Simulation summary

| formula | symmetry | case | functional | result |
|---|---|---|---|---|
| CuAu-ordered Ga₂SbAs | - | point defect V_As | r2SCAN+rVV10 with HSE06 band edges | number of unpaired electrons per defect of charge +1 0.00; number of unpaired electrons per defect of charge -1 0.00; number of unpaired electrons per defect of charge -2 1; number of unpaired electrons per defect of charge -3 0.00 |
| rhombohedral Ba₇Zr(BO₃)₆ | R-3 | point defect V_O, 18f site at (0.04, 0.87, 0.17) | r2SCAN with HSE06 band edges | number of unpaired electrons per defect of charge +2 0.00; number of unpaired electrons per defect of charge +1 1; number of unpaired electrons per defect of charge 0 0.00; number of unpaired electrons per defect of charge -1 1; number of unpaired electrons per defect of charge -2 0.00 |